Computed values

## Zn$_2$Cu$_4$MnMg (space group No. 123)
r²SCAN results
unit cell dimension a: 4.194 Å
lattice parameter c: 6.004 Å
density: 7.299 g/cm3
nearest-neighbor distance averaged over all atoms: 2.565 Å

## TaBiBa$_2$O$_6$ (space group No. 12)
SevenNet-0 (machine-learned potential) results
formation energy from the elements: -2.59 eV/atom

## Hg$_9$ZnMg$_2$S$_6$Te$_6$ (space group No. 8)
PET-OMAD-S (machine-learned potential) results
formation energy from the elements: -0.30 eV/atom

## InTlB$_2$O$_6$ (space group No. 148)
GW (G0W0 from PBE) results
calculated band-gap energy: 3.17 eV

## Ga$_2$ZnAg$_2$S$_5$ (space group No. 8), biaxially strained by -0.5% in the (001) plane
r²SCAN results
unit cell dimension a: 19.98 Å
b-axis length: 3.755 Å
lattice parameter c: 5.839 Å
density: 4.599 g/cm3
nearest-neighbor distance averaged over all atoms: 2.320 Å
shortest Ag–X distance (X in the first shell): 2.504 Å

## Zr$_6$C$_2$N (space group No. 162)
SevenNet-0 (machine-learned potential) results
remark: doubtful: the cell is unstable against strain in DFT
B$_0$: 143 GPa

## ordered K$_2$Na$_{0.5}$Li$_{0.5}$BP$_2$ (space group No. 8), under an applied pressure of 1 GPa
GGA-PBEsol results
harmonic mean of the directional hole effective masses: 1.035 m0
median optical transition energy E$_{med}$: 4.005 eV

## ordered Mg$_{0.25}$Hg$_{0.75}$Te$_{0.25}$Se$_{0.75}$ (space group No. 8)
HSE results
calculated band-gap energy: 0.41 eV

## Ti2Pt3S3Se7 (space group P3m1)
r2SCAN+D3(BJ) results
density: 7.041 g/cm3
nearest-neighbor distance averaged over all atoms: 2.482 Å
unit cell dimension a: 3.608 Å
lattice parameter c: 27.82 Å
average distance from the Ti site to its 6 nearest neighbors: 2.539 Å

## ordered Na$_{0.5}$Li$_{0.5}$CaI$_3$ (space group No. 146)
PET-OMat-S (machine-learned potential) results
remark: without LO-TO splitting
highest optical phonon frequency at Γ: 201 1/cm

## PbTi$_4$C$_3$ (space group No. 194)
PET-OMAD-S (machine-learned potential) results
formation energy from the elements: -0.81 eV/atom

## Mo$_4$W$_5$Ta (space group No. 123), biaxially strained by +1.5% in the (001) plane
r2SCAN-L results
remark: doubtful
average DOS within approximately ±0.2 eV of the Fermi level: 0.544 states/eV per atom

## B3 BeSe
HSE results
calculated band-gap energy: 3.48 eV
measured: band gap = 4.0 eV

## HgPd$_7$ (space group No. 225)
r²SCAN results
B$_0$: 171 GPa

## CoNi3GeSi3 (space group R3), -3% biaxial strain in the (0001) plane
r²SCAN results
mean atomic volume: 10.9 Å^3/atom

## CdBe$_4$S$_5$ (space group No. 156)
GGA-PBEsol results
mean atomic volume: 16.0 Å^3/atom

## Fe$_3$TiHfSb$_2$ (space group No. 1)
HSE results
density: 10.02 g/cm3
nearest-neighbor distance averaged over all atoms: 2.530 Å
unit cell dimension a: 7.262 Å
b-axis length: 7.312 Å
lattice parameter c: 7.317 Å

## Hf2ReRh (space group P4/mmm)
GGA-PBEsol results
remark: without LO-TO splitting
highest optical phonon frequency at Γ: 194 1/cm

## Sc5Co4Pb (space group P4/mmm)
GGA-PBEsol results
VRH shear modulus G: 40.84 GPa
VRH-averaged elastic modulus E: 107.2 GPa
elastic stiffness coefficient c$_{11}$: 189.2 GPa
elastic stiffness coefficient c$_{12}$: 63.98 GPa
elastic stiffness coefficient c$_{13}$: 53.93 GPa
elastic stiffness coefficient c$_{33}$: 144.0 GPa

## Al$_6$GaNAs$_6$ (space group No. 8), +1.2% [100] uniaxial strain
r²SCAN results
harmonic mean of the directional hole effective masses: 0.364 m0
elastic strain energy: 0.792 meV per atom
σ$_{uniaxial}$ (tensile > 0): 1.047 GPa

## zircon VGdO$_4$, -2.4% [001] uniaxial strain
HSE results
magnetization M: 1.17 Bohr magnetons per atom

## Sc$_2$CI$_2$ (space group No. 166), input structure in space group C2/m
r2SCAN+D3(BJ) results
effective mass of electrons: 0.56 m0

## NbIrCo (space group P63/mmc)
GGA-PBEsol results
average DOS within approximately ±0.2 eV of the Fermi level: 0.762 states/eV per atom
VRH shear modulus G: 126.4 GPa
VRH-averaged elastic modulus E: 331.0 GPa
elastic stiffness coefficient c$_{11}$: 480.3 GPa
elastic stiffness coefficient c$_{12}$: 241.5 GPa
elastic stiffness coefficient c$_{13}$: 156.3 GPa

## ScTiRu6B (space group P42/mmc)
r²SCAN results
average DOS within approximately ±0.4 eV of the Fermi level: 1.080 states/eV per atom
total-energy difference E − E(ordered F$\bar{4}$3m): -14.85 meV per atom